Computed values

- CuScBiCrO6 [Cm]: DFT (PBEsol) (remark: doubtful: the cell and its end members may not have kept one structure) energy of mixing from CuBi2CrO6 and CuSc2CrO6 in the C2/m structure 20.57 meV/atom